Simulation summary

amorphous Al<sub>2</sub>O<sub>3</sub> surface with F at an areal density of 7.2 atoms/nm², surface F atom (bonded to 2 Al; 0.1 Å above the adsorbate-free surface's top heavy atom) beside intact adsorbed WF6, areal coverage of 0.90 per square nanometer
functional: PBEsol ΔSCF on r2SCAN+rVV10 geometries
remark: its lab check passed, but had no case like this; one small patch, and a learned potential made the glass; the surface is metastable, as it has a lower form; a bond of the surface opens
fluorine 1s ionisation energy referred to the adsorbate-free surface's vacuum level after calibration against a single measured line: 692.95 eV

rhombohedral IGZO (ZnInGaO<sub>4</sub>) (space group R3m, rhombohedral), vanadium substitutional on zinc, ordered approximant, net defect charge +3 e
functional: PBEsol
remark: its small supercell probably lowers the symmetry
minimum principal value of the onsite force-constant tensor Φ<sub>ii</sub> of the vanadium atom: 32.6 eV/Å²
on-site IFC of V (intermediate axis): 45.6 eV/Å²
V self-force constant along the stiffest principal axis: 45.6 eV/Å²

wurtzite Al0.67Sc0.33N with Gd on 4.17% of the cation sites, stress-free, one quasi-random Al30Sc16Gd2N48 cell, single domain
functional: r2SCAN+rVV10
clamped-ion contribution to the piezoelectric constant e33: -0.51 C/m2
internal-strain part of the piezoelectric stress constant e33: 3.09 C/m2
C33 at fixed internal atomic coordinates: 354 GPa

MoSi2, step along [1-11] on the (110) surface, C11b structure, unreconstructed, one layer high, from the vicinal (3 2 -1) surface with terraces 9.8 Å wide, third lowest-energy edge termination in PBEsol at midway chemical potentials, whose least coordinated atom is Mo with 5 neighbours, with 1 fewer Si atom per period than the crystal and its terraces would have
functional: PBEsol
drop in ledge energy per repeat length on geometry optimization: 194 meV
number of missing neighbors within 3.13 Å per step period, in excess of those of the terraces: 4
period along the step edge: 4.52 Å
height of the surface step: 2.26 Å

CF<sub>2</sub> on clean Ta(110), coverage 0.81 per nm², reacted: split into CF (on Ta) and F (on Ta), 1 C-F bond opened
functional: vdW-DF2
remark: the same calculation in r2SCAN+rVV10 missed its lab check; other products may be lower
E<sub>ads</sub> for reactive adsorption from the gas phase (negative if exothermic): -5.30 eV

isolated neutral Rh–Te diatomic system, lowest potential curve found, separated-atom asymptote set to zero
functional: scalar-relativistic Hartree-Fock
remark: not checked against measurements
potential energy of interaction with the atoms 0.35 Å apart: 8894.4 eV
potential energy of interaction with the atoms 0.4 Å apart: 6143.8 eV
potential energy of interaction with the atoms 0.45 Å apart: 4445.4 eV
potential energy of interaction with the atoms 0.5 Å apart: 3313.5 eV
potential energy of interaction with the atoms 0.6 Å apart: 1895.0 eV
potential energy of interaction with the atoms 0.7 Å apart: 1092.3 eV

tetragonal P42/nmc ZrO<sub>2</sub> with Ba substituting 6.25% of the cation sites and charge-compensating vacancies on 3.12% of the O sites, polar-phase (001) in-plane lattice, ε<sub>∥</sub> = 0%, this phase in its lowest-energy epitaxial orientation, single quasirandom Zr<sub>30</sub>Ba<sub>2</sub>O<sub>62</sub> supercell
functional: PBEsol
remark: not checked against measurements; the tetragonal cell is distorted, and is tetragonal only on average
mean high-frequency relative permittivity: 5.48

molybdenite (moly disulfide) (space group P6<sub>3</sub>/mmc, hexagonal), hydrogen in an interstitial position (H<sub>i</sub>)
functional: HSE06
remark: a charge may not be stable; not checked against measurements
ZPL energy for hole capture by the 0 charge state: 0.96 eV
structural relaxation energy after a defect of charge 0 captures a hole: 0.67 eV
⟨ħω⟩ (h⁺ capture, initial q = 0): 38 meV
lower limit of the Huang-Rhys parameter for hole capture at q = 0: 17.7
classical barrier ΔE<sub>b</sub> for non-radiative hole capture in the 0 charge state: 0.03 eV

an antiparallel bilayer of PtSe2 in AbC AcB stacking, at +4% biaxial strain, sites lettered from the bottom, anions in capitals
functional: HSE06 on r2SCAN+rVV10 geometries
remark: not checked against measurements
theoretical VBM–CBM gap: 0.90 eV

the aqueous half-reaction [Co(NH3)6]³⁺ + e⁻ ⇌ [Co(NH3)6]²⁺
functional: r2SCAN-D4/SMD//B3LYP-D4 with 12 explicit outer waters
remark: the method's mean absolute error on like measurements is 0.30 V; a structure keeps a stray imaginary mode
standard reduction potential on the SHE scale: -0.47 V

HfO<sub>2</sub> on SiO<sub>2</sub> (both amorphous), Si atom (bonded to 1 H at 1.59 Å and 4 O at 1.64 to 1.81 Å; bonded to the added H; 2.4 Å into the amorphous SiO2 from the interface) at interstitial H (charge -1; 0.9 Å into the amorphous SiO2 from the interface) in a stack
functional: PBEsol ΔSCF on HSE06 geometries
remark: atoms' shifts narrowly missed their lab check; one small model of the interface; the frozen core made Si's shifts 12% too large in test molecules
screening part of the defect-induced Si 2p core-level shift (same atom, with vs. without the defect): -0.21 eV

Σ41 (540)[001] symmetric tilt grain boundary in rock-salt TiN
functional: r2SCAN
remark: not checked against measurements; a lower structure may exist
excess energy of the grain boundary per unit area: 1.792 J/m^2
area-normalized excess volume: 0.28 Å

Na atom dissolved interstitially in amorphous Ta<sub>2</sub>O<sub>5</sub>, +1 charge state, Fermi level at the middle of the gap, averaged over supercells using the most stable site in each
functional: PBEsol on r2SCAN geometries
remark: not checked against measurements; a learned potential made the glass
dissolution energy relative to bulk Na: -2.85 eV
solution energy with a gas-phase Na atom as reference: -4.00 eV

borazine adsorbed on α-cristobalite SiO2(101) with 4.9 single silanols per nm², adsorbed as the whole molecule, 0.61 per square nanometre
functional: r2SCAN+rVV10
q<sub>ads</sub> (Bader, net): 0.05 e
change in vacuum level on adsorption: -0.24 eV

the gas-phase reaction W(tBu)Cl5 → WCl5 + tBu
functional: PBE0-D3(BJ)
reactant W-C distance to the leaving group: 2.220 Å
total Wiberg-Mayer bond index to the leaving ligand: 0.76
inverse compliance constant of the breaking bond: 135 N/m
QTAIM charge of the leaving ligand in the reactant: -0.08 e
electronic dissociation energy to unrelaxed fragments: 212 kJ mol⁻¹

Ca atom dissolved interstitially in amorphous AlN, q = +2 e, averaged over the simulation cells
functional: r2SCAN+rVV10 on r2SCAN geometries
remark: not checked against measurements; a learned potential made the glass; a lower path may be missing
barrier for 10 Å migration out of its deepest site: 3.56 eV

diamond cubic elemental silicon (space group Fd-3m, cubic), complex formed by an aluminum substitutional and a gold substitutional (Al<sub>Si</sub>–Au<sub>Si</sub>), charge -1, spin 1/2, about Cs symmetry, nucleus: Si with 3 Si at 2.32 to 2.36 Å and 1 Au at 2.36 Å, 4.11 Å from the atom with the most spin
functional: HSE06
remark: rough, as it's sensitive to the k-mesh; the isotropic part lacks core polarization
Fermi-contact hyperfine coupling a for silicon-29: 25.4 MHz
axial spin-dipolar term b of the ²⁹Si A-tensor (A∥ = a<sub>iso</sub> + 2b): 1.54 MHz

hexagonal elemental ruthenium (Ru) (space group P6<sub>3</sub>/mmc, hexagonal), N interstitial at the 1/3⟨11-20⟩(0001) edge dislocation, b = 1/3⟨11-20⟩, line direction ⟨1-100⟩, slip plane (0001), one defect per 9.3 Å of dislocation line
functional: PBEsol
nearest-neighbor distance of N in the bulk: 1.99 Å
q_Löwdin(N), bulk: -0.61 e

elementary step CH<sub>2</sub>C(CH)O* + * → CH<sub>2</sub>CO* + CH* on Ni(111)
functional: rev-vdW-DF2
remark: this method missed its lab check
E<sub>TS</sub> − E<sub>IS</sub>, with the adsorbed reactant as initial state: 0.53 eV

Σ37 (743)[-111] symmetric tilt grain boundary in bcc Mo
functional: r2SCAN + Landauer transport
remark: this method missed its lab check; may not be converged
RA: 0.740 fΩ m²
mean probability of electron backscattering at the interface: 46.9 %
Landauer–Büttiker conductance per unit area: 0.6343 ×10¹⁵ S/m²

antipolar o-HfO<sub>2</sub> (Pbca) containing 12.5% La and 6.25% Ce on a cation basis plus compensating V_O on 3.12% of the O sublattice, no applied stress, one SQS realization with cell contents Hf<sub>26</sub>La<sub>4</sub>Ce<sub>2</sub>O<sub>62</sub>
functional: r2SCAN+rVV10
effective coordination number (ECN) of O: 3.2
mean O bond length: 2.149 Å

gaseous BaH, name: barium monohydride
functional: r2SCAN-D4//ωB97X-D3(BJ)
remark: not checked against measurements
IP_vert: 4.75 eV
AIE: 4.72 eV
VEA: 0.63 eV
adiabatic EA: 0.65 eV
VDE of the anion: 0.67 eV

reaction Ru(CO)<sub>3</sub>(OH<sub>2</sub>)(g) + e⁻ → Ru(CO)<sub>2</sub>(OH<sub>2</sub>)⁻(g) + CO⁺(g) + e⁻
functional: ωB97M-V//ωB97X-D3(BJ)
remark: not checked against measurements
0 K thermochemical threshold energy: 15.02 eV

trigonal tungsten hemicarbide (W<sub>2</sub>C) (space group P-31m, trigonal), solute Cu atoms, chemical-potential range limited by precipitation of the pure elements or by vacancies forming spontaneously, without other compounds as competing phases
functional: PBEsol on r2SCAN geometries
remark: the same calculation in r2SCAN missed its lab check
equilibrium E<sub>a</sub> for W-vacancy-assisted diffusion from the ground-state site, W-rich: 4.53 eV
Q (V_W mechanism, equilibrium, C-rich, from the most stable site): 4.42 eV